When a surface Al atom (bonded to 3 O, and to S of the adsorbate; 0.3 Å above the adsorbate-free surface's top heavy atom) beside intact adsorbed H2S on clean (0001) face of Al2O3 in the alpha phase (coverage = 0.73/nm2) is calculated with HSE06 ΔSCF on r²SCAN+rVV10 geometries (remark: its lab check passed, but had no case like this; its calibration, in a metal, may not carry over; at best metastable, as a reacted form is lower), the Al 2p3/2 XPS binding energy referred to the vacuum level of the surface before adsorption and calibrated to a single measured peak is 78.55 eV.